According to PBE0-D3(BJ) on r²SCAN+rVV10 geometries, the reaction Si-O + HF → Si-F + H-O of one molecule with one Si-O bond in SiCO glass without hydrogen (carbon content 9 at.%, represented by Si42C10O64) (at a typical Si–O–Si linkage of 131°, breaking bond 1.6 Å, target Si bonded to 3 O and 1 C, leaving O to 2 Si) (remark: the glass is a bond-switching model; the attacked bond doesn't fully break; a higher saddle may lie on the way) has a calculated zone-center band gap of the transition-state supercell of 6.61 eV.
According to PBE0-D3(BJ) on r²SCAN+rVV10 geometries, the reaction Si-CH3 + HF → Si-F + CH4 of one molecule with one Si-CH3 bond in hydrogenated amorphous silicon carbonitride (a-SiCN:H, 39 at.% H, Si36N22C28H54 cell) (at one 1.85 Å Si–C linkage selected for a low-energy final state, target Si bonded to 2 N and 2 C, leaving C to 3 H and 1 Si, with Si–C–X angles of 108°, 110° and 114°) (remark: the glass is a bond-switching model; the highest of 2 saddles) has a calculated zone-center band gap of the transition-state supercell of 5.48 eV.
According to PBE0-D3(BJ) on r²SCAN+rVV10 geometries, the reaction Ga-O + HF → Ga-F + H-O of one molecule with one Ga-O bond in InGaZnO4 glass (at one 2 Å bond chosen for a low-energy saddle point, where the Ga under attack has 5 O neighbours and the leaving O has 2 Ga and 2 In, its other bonds lying at 93°, 100° and 121° to this one) (remark: a learned potential made the glass) has a calculated band gap Eg at Γ of the pristine host (no molecule present) of 3.34 eV.
According to r²SCAN+rVV10, the reaction Si-H + CH3OH → Si-OCH3 + H2 of one molecule with one Si-H bond in a-SiN:H with 20 at.% H (Si44N62H26 model) (at one 1.49 Å Si–H bond selected for a low product energy, attacked Si coordinated by 1 H and 3 N, leaving H by 1 Si) (remark: the glass is a bond-switching model) has a calculated band gap Eg at Γ of the pristine host (no molecule present) of 3.54 eV, a calculated cell bandgap at the Γ point with the molecule adjacent, prior to reaction of 3.52 eV, a calculated zone-center band gap of the transition-state supercell of 3.51 eV and a calculated product-state energy gap of the cell at the Gamma point of 3.58 eV.
According to PBE0-D3(BJ) on r²SCAN+rVV10 geometries, the reaction Si-O + H2O → Si-OH + H-O of one molecule with one Si-O bond in methylated silica glass (SiCOH) with three Si atoms for every two methyl groups (simulation cell Si27C18O45H54) (at a typical Si–O–Si linkage of 150°, breaking bond 1.62 Å, target Si bonded to 3 O and 1 C, leaving O to 2 Si) (remark: the glass is a bond-switching model) has a calculated band gap Eg at Γ of the pristine host (no molecule present) of 7.91 eV, a calculated cell bandgap at the Γ point with the molecule adjacent, prior to reaction of 7.66 eV, a calculated zone-center band gap of the transition-state supercell of 7.49 eV and a calculated product-state energy gap of the cell at the Gamma point of 7.89 eV.
At the PBE0-D3(BJ) on r²SCAN+rVV10 geometries level, the reaction Hf-O + CH3OH → Hf-OCH3 + H-O of one molecule with one Hf-O bond in HfO2 glass (one 2.4 Å bond, chosen for its low-lying saddle point, between the attacked Hf (bonded to 6 O) and the leaving O (bonded to 4 Hf, at 88°, 122° and 132° to the bond)) (remark: a learned potential made the glass; the attacked bond doesn't fully break) shows a calculated zone-center band gap of the transition-state supercell of 6.44 eV and a calculated product-state energy gap of the cell at the Gamma point of 6.32 eV.
According to PBE0-D3(BJ) on r²SCAN+rVV10 geometries, the reaction Si-N + NH3 → Si-NH2 + H-N of one molecule with one Si-N bond in amorphous Hf2Si2O5N2 (at one 1.7 Å bond picked as typical, with the attacked Si bonded to 2 O and 2 N, and the leaving N to 3 Si at angles of 122° and 123° to the bond) (remark: a learned potential made the glass; the attacked bond doesn't fully break; a higher saddle may lie on the way) has a calculated zone-center band gap of the transition-state supercell of 4.57 eV.
At the PBE0-D3(BJ) on r²SCAN+rVV10 geometries level, the reaction Si-Si + H2 → Si-H + H-Si of one molecule with one Si-Si bond in hydrogenated amorphous silicon carbide (SiC:H) with 42% H (modelled as Si40C44H60) (at one 2.41 Å bond picked as typical, with the attacked Si bonded to 3 C and 1 Si, and the leaving Si to 3 C and 1 Si at angles of 100°, 104° and 118° to the bond) (remark: the glass is a bond-switching model; the molecule is no longer intact at the start) shows a calculated cell bandgap at the Γ point with the molecule adjacent, prior to reaction of 4.52 eV.
At the PBE0-D3(BJ) on r²SCAN+rVV10 geometries level, the reaction Si-O + HBr → Si-Br + H-O of one molecule with one Si-O bond in low-k organosilicate glass (SiCOH) with a 1:1 CH3:Si ratio (Si22C22O33H66 supercell) (at a typical Si–O–Si linkage of 133°, breaking bond 1.63 Å, target Si bonded to 3 O and 1 C, leaving O to 2 Si) (remark: the glass is a bond-switching model) shows a calculated band gap Eg at Γ of the pristine host (no molecule present) of 7.60 eV, a calculated cell bandgap at the Γ point with the molecule adjacent, prior to reaction of 7.54 eV, a calculated zone-center band gap of the transition-state supercell of 6.64 eV and a calculated product-state energy gap of the cell at the Gamma point of 7.54 eV.
According to r²SCAN+rVV10, the reaction Zr-O + H2 → Zr-H + H-O of one molecule with one Zr-O bond in amorphous ZrO2 (at one 2.01 Å bond picked for a low transition state, with the attacked Zr bonded to 7 O, and the leaving O to 2 Zr at an angle of 150° to the bond) (remark: a learned potential made the glass; the attacked bond doesn't fully break) has a calculated zone-center band gap of the transition-state supercell of 3.70 eV and a calculated product-state energy gap of the cell at the Gamma point of 3.50 eV.
At the PBE0-D3(BJ) on r²SCAN+rVV10 geometries level, the reaction Si-N + NH3 → Si-NH2 + H-N of one molecule with one Si-N bond in amorphous Si2N2O (at one 1.76 Å bond picked for a low transition state, with the attacked Si bonded to 2 O and 2 N, and the leaving N to 3 Si at angles of 116° and 130° to the bond) (remark: a learned potential made the glass) shows a calculated band gap Eg at Γ of the pristine host (no molecule present) of 5.38 eV, a calculated cell bandgap at the Γ point with the molecule adjacent, prior to reaction of 5.08 eV, a calculated zone-center band gap of the transition-state supercell of 4.69 eV and a calculated product-state energy gap of the cell at the Gamma point of 5.29 eV.
At the PBE0-D3(BJ) on r²SCAN+rVV10 geometries level, the reaction P=O + NH3 → P(NH2)-OH of one molecule with one P=O bond in phosphosilicate glass (PSG) with P:Si = 1:8 (Si32P4O74 model) (at one 1.45 Å bond picked as typical, with the attacked P bonded to 4 O, and the double bond's O to 1 P) (remark: the glass is a bond-switching model) shows a calculated band gap Eg at Γ of the pristine host (no molecule present) of 7.79 eV, a calculated cell bandgap at the Γ point with the molecule adjacent, prior to reaction of 6.74 eV, a calculated zone-center band gap of the transition-state supercell of 6.74 eV and a calculated product-state energy gap of the cell at the Gamma point of 7.82 eV.
At the PBE0-D3(BJ) on r²SCAN+rVV10 geometries level, the reaction Hf-O + NH3 → Hf-NH2 + H-O of one molecule with one Hf-O bond in amorphous HfSiO4 (at one 1.93 Å bond picked for a low transition state, with the attacked Hf bonded to 6 O, and the leaving O to 2 Hf at an angle of 144° to the bond) (remark: a learned potential made the glass) shows a calculated band gap Eg at Γ of the pristine host (no molecule present) of 6.71 eV and a calculated cell bandgap at the Γ point with the molecule adjacent, prior to reaction of 6.59 eV.
At the PBE0-D3(BJ) on r²SCAN+rVV10 geometries level, the reaction Si-C + H2 → Si-H + H-C of one molecule with one Si-C bond in organosilicate glass (SiCOH) with 25% of its bridges as Si-CH2-Si (Si32C16O48H32 model) (at one 1.87 Å Si–C linkage selected for a low-energy final state, target Si bonded to 2 O and 2 C, leaving C to 2 H and 2 Si, with Si–C–X angles of 107°, 111° and 116°) (remark: the glass is a bond-switching model) shows a calculated band gap Eg at Γ of the pristine host (no molecule present) of 7.13 eV, a calculated cell bandgap at the Γ point with the molecule adjacent, prior to reaction of 7.21 eV, a calculated zone-center band gap of the transition-state supercell of 6.36 eV and a calculated product-state energy gap of the cell at the Gamma point of 7.31 eV.
At the PBE0-D3(BJ) on r²SCAN+rVV10 geometries level, the reaction Si-O + HF → Si-F + H-O of one molecule with one Si-O bond in borosilicate glass (BSG) with 4 B atoms per 15 Si atoms (Si30B8O72 cell) (breaking one 1.62 Å bond, chosen for its low saddle-point energy, between an attacked Si with 4 O ligands and a leaving O linking 2 Si at an angle of 130°) (remark: the glass is a bond-switching model) shows a calculated band gap Eg at Γ of the pristine host (no molecule present) of 8.24 eV and a calculated cell bandgap at the Γ point with the molecule adjacent, prior to reaction of 8.23 eV.
At the PBE0-D3(BJ) on r²SCAN+rVV10 geometries level, the reaction Si-H + HF → Si-F + H2 of one molecule with one Si-H bond in Si52N56H16 model of Si-rich a-SiN:H with 13% hydrogen content (for a single site chosen for its low-energy transition state, bond length 1.47 Å, the Si under attack bound to 1 H and 3 N and the departing H to 1 Si) (remark: the glass is a bond-switching model) shows a calculated band gap Eg at Γ of the pristine host (no molecule present) of 4.08 eV, a calculated cell bandgap at the Γ point with the molecule adjacent, prior to reaction of 4.10 eV and a calculated product-state energy gap of the cell at the Gamma point of 4.08 eV.
At the r²SCAN+rVV10 level, the reaction Zr-O + HF → Zr-F + H-O of one molecule with one Zr-O bond in Zr2Al2O7 glass (attack at Zr 7-fold coordinated by O, leaving O 3-fold coordinated by Zr at 87° and 104° to the reacting bond, one 2.22 Å bond chosen for low product energy) (remark: a learned potential made the glass) shows a calculated band gap Eg at Γ of the pristine host (no molecule present) of 4.29 eV.
According to PBE0-D3(BJ) on r²SCAN+rVV10 geometries, the reaction Si-H + HF → Si-F + H2 of one molecule with one Si-H bond in silicon (amorphous, hydrogenated, 10 at.% H, cell formula H12Si108) (at one 1.49 Å bond picked for a low transition state, with the attacked Si bonded to H at 1.49, H at 1.49, Si at 2.30 and Si at 2.30 Å, and the leaving H to Si at 1.49 Å, the 2nd of 2 such) (remark: a learned potential made the glass; the highest of 2 saddles) has a calculated zone-center band gap of the transition-state supercell of 2.20 eV.
At the PBE0-D3(BJ) on r²SCAN+rVV10 geometries level, the reaction B-N + H2O → B-OH + H-N of one molecule with one B-N bond in Si28B24N54C8H10 model of amorphous SiBCN with 8 at.% hydrogen (reaction at one typical bond 1.51 Å long, with 2 N and 1 C around the attacked boron and 1 B and 2 Si around the outgoing nitrogen, whose remaining bonds lie 124° and 140° from the reacting bond) (remark: the glass is a bond-switching model; this glass's gap and easiest reactions may be those of defects) shows a calculated band gap Eg at Γ of the pristine host (no molecule present) of 3.82 eV, a calculated cell bandgap at the Γ point with the molecule adjacent, prior to reaction of 3.82 eV, a calculated zone-center band gap of the transition-state supercell of 3.83 eV and a calculated product-state energy gap of the cell at the Gamma point of 3.82 eV.
At the PBE0-D3(BJ) on r²SCAN+rVV10 geometries level, the reaction Si-O + H2 → Si-H + H-O of one molecule with one Si-O bond in SiO2 glass with six Si atoms per OH group (represented by Si36O75H6) (scissile bond of 1.63 Å chosen to give a low-energy product, attacked Si center 4-fold coordinated by O, departing O 2-fold by Si with a bond angle of 125°) (remark: the glass is a bond-switching model) shows a calculated band gap Eg at Γ of the pristine host (no molecule present) of 8.32 eV, a calculated cell bandgap at the Γ point with the molecule adjacent, prior to reaction of 8.38 eV, a calculated zone-center band gap of the transition-state supercell of 7.07 eV and a calculated product-state energy gap of the cell at the Gamma point of 8.13 eV.
At the PBE0-D3(BJ) on r²SCAN+rVV10 geometries level, the reaction As-As + H2O → As-OH + H-As of one molecule with one As-As bond in As2Se3 glass (at one 2.57 Å bond picked as typical, with the attacked As bonded to 2 Se and 1 As, and the leaving As to 2 Se and 1 As at angles of 96° and 97° to the bond) (remark: a learned potential made the glass; the highest of 2 saddles; a higher saddle may lie on the way) shows a calculated zone-center band gap of the transition-state supercell of 2.56 eV.
According to PBE0-D3(BJ) on r²SCAN+rVV10 geometries, the reaction Al-O + HF → Al-F + H-O of one molecule with one Al-O bond in Al2SiO5 glass (at one 1.7 Å bond selected for low transition-state and product energies, attacked Al coordinated by 4 O, leaving O by 2 Al, Al–O–Al angle 126°) (remark: a learned potential made the glass) has a calculated band gap Eg at Γ of the pristine host (no molecule present) of 6.47 eV.
According to PBE0-D3(BJ) on r²SCAN+rVV10 geometries, the reaction Si-O + H2O → Si-OH + H-O of one molecule with one Si-O bond in ZrSiO4 glass (single site picked for low TS energy, d(Si–O) = 1.64 Å, attacked Si coordination 4 O, leaving O coordination 1 Si + 2 Zr, angles to the bond at that O = 100°, 137°) (remark: a learned potential made the glass; the attacked bond doesn't fully break) has a calculated product-state energy gap of the cell at the Gamma point of 6.23 eV.
According to PBE0-D3(BJ) on r²SCAN+rVV10 geometries, the reaction Ta-O + H2 → Ta-H + H-O of one molecule with one Ta-O bond in Ta2O5 glass (at one 1.98 Å bond selected for low transition-state and product energies, attacked Ta coordinated by 5 O, leaving O by 2 Ta, Ta–O–Ta angle 105°) (remark: a learned potential made the glass) has a calculated band gap Eg at Γ of the pristine host (no molecule present) of 5.48 eV and a calculated cell bandgap at the Γ point with the molecule adjacent, prior to reaction of 5.48 eV.
At the PBE0-D3(BJ) on r²SCAN+rVV10 geometries level, the reaction Si-O + H2O → Si-OH + H-O of one molecule with one Si-O bond in organosilicate glass (SiCOH) with one methyl group to three Si (modelled as Si30C10O55H30) (at one 1.6 Å bond picked as typical, with the attacked Si bonded to 4 O, and the leaving O to 2 Si at an angle of 164° to the bond) (remark: the glass is a bond-switching model) shows a calculated band gap Eg at Γ of the pristine host (no molecule present) of 8.00 eV, a calculated cell bandgap at the Γ point with the molecule adjacent, prior to reaction of 7.90 eV and a calculated product-state energy gap of the cell at the Gamma point of 7.83 eV.
According to PBE0-D3(BJ) on r²SCAN+rVV10 geometries, the reaction P=O + H2O → P(OH)-OH of one molecule with one P=O bond in B/P co-doped amorphous silica (3 B and 2 P per 14 Si, Si28B6P4O75 supercell) (one reaction site chosen for a low transition state: 1.46 Å double bond, attacked P 4-fold coordinated by O, doubly bonded O coordinated to 1 P) (remark: the glass is a bond-switching model) has a calculated band gap Eg at Γ of the pristine host (no molecule present) of 7.63 eV, a calculated cell bandgap at the Γ point with the molecule adjacent, prior to reaction of 7.73 eV and a calculated product-state energy gap of the cell at the Gamma point of 7.54 eV.
At the r²SCAN+rVV10 level, the reaction Si-N + HF → Si-F + H-N of one molecule with one Si-N bond in amorphous Si3N4 (at one 1.75 Å bond picked as typical, with the attacked Si bonded to 4 N, and the leaving N to 3 Si at angles of 113° and 123° to the bond) (remark: a learned potential made the glass) shows a calculated band gap Eg at Γ of the pristine host (no molecule present) of 3.42 eV.
According to PBE0-D3(BJ) on r²SCAN+rVV10 geometries, the reaction C=C + H2O → C(OH)-CH of one molecule with one C=C bond in amorphous hydrogenated carbon (a-C:H) containing 36 at.% hydrogen (C96H54 model) (at one 1.35 Å bond picked for a low transition state, with the attacked C bonded to 3 C, and the double bond's other C to 3 C at angles of 109° and 115° to the bond) (remark: the glass is a bond-switching model) has a calculated band gap Eg at Γ of the pristine host (no molecule present) of 3.52 eV, a calculated cell bandgap at the Γ point with the molecule adjacent, prior to reaction of 3.49 eV, a calculated zone-center band gap of the transition-state supercell of 2.13 eV and a calculated product-state energy gap of the cell at the Gamma point of 3.51 eV.
At the PBE0-D3(BJ) on r²SCAN+rVV10 geometries level, the reaction Si-N + HCl → Si-Cl + H-N of one molecule with one Si-N bond in Si40O40N18C10H14 model of amorphous SiOCN with 11 at.% hydrogen (one site picked for a low product, d(Si–N) = 1.75 Å, CN(attacked Si) = 2 O + 2 N, CN(leaving N) = 3 Si, ∠Si–N–Si = 125° and 126° to this bond) (remark: the glass is a bond-switching model) shows a calculated band gap Eg at Γ of the pristine host (no molecule present) of 6.04 eV, a calculated cell bandgap at the Γ point with the molecule adjacent, prior to reaction of 6.04 eV and a calculated product-state energy gap of the cell at the Gamma point of 6.07 eV.
According to PBE0-D3(BJ) on r²SCAN+rVV10 geometries, the reaction Al-O + H2O → Al-OH + H-O of one molecule with one Al-O bond in Al2O3 glass (for one 1.72 Å Al–O bond chosen for its low-energy transition state, attacked Al coordinated by 4 O, leaving O by 3 Al, Al–O–Al angles 127° and 148° to that bond) (remark: a learned potential made the glass; the attacked bond doesn't fully break) has a calculated product-state energy gap of the cell at the Gamma point of 6.43 eV.
According to PBE0-D3(BJ) on r²SCAN+rVV10 geometries, the reaction Si-O + H2O → Si-OH + H-O of one molecule with one Si-O bond in Zn2SiO4 glass (single site picked for low TS energy, d(Si–O) = 1.62 Å, attacked Si coordination 4 O, leaving O coordination 1 Si + 2 Zn, angles to the bond at that O = 95°, 142°) (remark: a learned potential made the glass; the attacked bond doesn't fully break) has a calculated zone-center band gap of the transition-state supercell of 4.96 eV and a calculated product-state energy gap of the cell at the Gamma point of 4.98 eV.
At the PBE0-D3(BJ) on r²SCAN+rVV10 geometries level, the reaction Si-O + H2O → Si-OH + H-O of one molecule with one Si-O bond in MgSiO3 glass (for cleavage of one typical 1.61 Å bond between the Si under attack (bound to 4 O) and the departing O (bound to 1 Si and 3 Mg, at 82°, 99° and 113° to that bond)) (remark: a learned potential made the glass) shows a calculated band gap Eg at Γ of the pristine host (no molecule present) of 6.20 eV and a calculated cell bandgap at the Γ point with the molecule adjacent, prior to reaction of 6.29 eV.